Simulation summary

LiPd2Bi (space group Fm-3m), (110) surface by r²SCAN → workfunction 4.00 eV